crystal & symmetry & case & functional & remark & result \\
\hline
GdYCr2O8 & I-4m2 & - & HSE06 hybrid DFT & - & magnitude of the largest Gd magnetic moment within atomic spheres 6.89 μ_B; magnitude of the largest Cr magnetic moment within atomic spheres 0.80 μ_B \\
Mg5RhPt6 & Immm & - & r2SCAN meta-GGA & - & EFG Vzz (Rh) 1.29 ×10²¹ V/m²; EFG asymmetry (Rh) 0.70 \\
SnS2 & R-3m & substitutional niobium on the tin site (NbSn), site 6c at 0 0 0.44 & r²SCAN+rVV10 with HSE06 band edges & - & (0/-) level's depth below the conduction band minimum 0.36 eV \\
In2MoO6 & P4_2/mnm & - & r²SCAN+SOC & The undoped crystal's own electrons and holes change the coefficient by 10 μV/K or more up to 10¹⁸ per cm³ at 900 K, and the second set's often at heavier doping and lower temperature too. Those values hang on the gap, and on giving electrons and holes the same relaxation time. r2SCAN usually makes a gap too narrow. HSE06 gives these bands a gap of 2.32 eV & number density of carriers of each sign without doping at 600 K 2.7e+14 per cm³ \\
SrHfTiIr2 & I-4m2 & - & r2SCAN meta-GGA & - & EFG Vzz (Hf) 22.5 ×10²¹ V/m² \\
Fd-3m LaNi2(111) on P2/c NiWO4(010) & - & - & r²SCAN+rVV10 & - & interface dipole potential -1.14 eV \\
Sc0.7Y0.3O1.5 on a 4H-SiC substrate & - & - & r²SCAN with hybrid band edges & a learned potential made the glass; this method failed a lab check: barrier for electrons & electron barrier height 0.539 eV \\
Pt2AuIn2 & P4/mbm & - & r2SCAN meta-GGA & - & EFG Vzz (Pt) 8.74 ×10²¹ V/m²; EFG asymmetry (Pt) 0.66; EFG Vzz (Au) 22.8 ×10²¹ V/m²; EFG asymmetry (Au) 0.00; absolute value of the nuclear quadrupole coupling constant of gold 301 MHz; highest nuclear quadrupole resonance frequency of gold 150 MHz \\
RbHgGaF6 & P312 & - & r2SCAN meta-GGA & - & absolute value of the nuclear quadrupole coupling constant of mercury 146 MHz; highest nuclear quadrupole resonance frequency of mercury 73.0 MHz \\
B-Ta2O5 & C2/c & substitutional vanadium on the tantalum site & DD-RSH-CAM & - & (0/-) level relative to the valence band maximum 2.27 eV; (0/-) level's depth below the conduction band minimum 3.45 eV; (-/2-) level relative to the valence band maximum 3.35 eV; (-/2-) level's depth below the conduction band minimum 2.37 eV \\
Mn2ZnGa & Pmmn & - & r2SCAN meta-GGA & - & bare plasma frequency ωpl 3.28 eV; √⟨v_F²⟩ 3.23 ×10⁵ m/s; bulk resistivity × electron mean free path 17.4 ×10⁻¹⁶ Ω m²; minimum unscreened plasma frequency 2.64 eV; highest plasma frequency ωp in any direction 4.25 eV; electrical resistivity times electron mean free path (ρ·λ) for transport along the best axis 10.8 ×10⁻¹⁶ Ω m² \\
BaAl(BO3)F2 & P-62c & V on Al's site & r²SCAN with HSE06 band edges & - & (-/2-) level relative to the valence band maximum 8.07 eV; (-/2-) level's depth below the conduction band minimum 0.23 eV \\
marcasite FeTe2 & - & - & HSE06+SOC & - & σ/τ (undoped, 600 K) 0.00028 ×10¹⁸ per Ω m s; σ/τ (undoped, 900 K) 0.019 ×10¹⁸ per Ω m s \\
C & Fd-3m & As on C's site next to As on C's site & HSE06 hybrid DFT & - & complex binding energy (positive if bound) for (As_C–As_C)⁺ from As_C⁰ + As_C⁺ -1.60 eV \\
Bi2Te2Se/hafnium nitride iodide bilayer & - & - & r²SCAN+rVV10 with HSE06 band edges & unreliable, as it has next to no gap & electron barrier from HfNI into Bi2Te2Se -1.199 eV \\
Cu2MgSiTeSe3 & Cm & - & r2SCAN meta-GGA & - & r.m.s. amplitude of vibration of selenium parallel to the a axis at 298 K 0.103 Å; square root of the b-axis mean-square displacement of Se at 298 K 0.102 Å; u_rms of Se along c at 298 K 0.100 Å \\
LiNd2OsO6 & P21/c & - & r2SCAN meta-GGA & - & absolute value of the nuclear quadrupole coupling constant of osmium 65.1 MHz; highest nuclear quadrupole resonance frequency of osmium 35.5 MHz \\
TlP5 & Pmc2_1 & - & r²SCAN+SOC & The undoped crystal's own electrons and holes change the coefficient by 10 μV/K or more up to 10¹⁸ per cm³ at 900 K, and the second set's often at heavier doping and lower temperature too. Those values hang on the gap, and on giving electrons and holes the same relaxation time. r2SCAN usually makes a gap too narrow. HSE06 gives these bands a gap of 1.67 eV & σ/τ (undoped, 600 K) 2e-05 ×10¹⁸ per Ω m s \\
Na6MnO4 & P6_3mc & - & r²SCAN+SOC & - & Mn orbital magnetic moment (spin quantization axis along c) 0.002 μ_B; Mn orbital moment for magnetization along the a axis 0.002 μ_B \\
FeRuAlSi & F-43m & - & r²SCAN+SOC & - & m_orb(Fe) for M ∥ [1 −1 1] 0.011 μ_B; m_orb(Fe) for M ∥ [110] 0.014 μ_B \\
AgAlTe2 & Pmn21 & - & r²SCAN+rVV10 & - & square root of the per-axis mean-square displacement (MSD) of Ag at 0 K 0.056 Å; square root of the per-axis mean-square displacement (MSD) of Al at 0 K 0.057 Å; square root of the per-axis mean-square displacement (MSD) of Te at 0 K 0.044 Å \\
LaNi2Si & R-3m & neutral Si vacancy, Si-rich & r2SCAN meta-GGA & ends as Ni on Si's site, 4.6 Å from a vacancy of Ni & defect formation energy 3.01 eV \\
monoclinic La2Ti2O7 & - & substitutional niobium on the titanium site (NbTi), site 2a at 0.42 0.55 0.17, in the growth that favours it most & r²SCAN with HSE06 band edges & further charges may be stable & formation energy E_f of the defect with charge +1 for a Fermi level at the top of the valence band -3.79 eV \\
Tl3CuNb2Se12 & P21/c & on the r2SCAN+rVV10 structure & G0W0 and the Wannier-Mott model, for the lowest exciton, which may be dark or indirect & with the binding by the Wannier–Mott model & theoretical Eg,opt 1.63 eV \\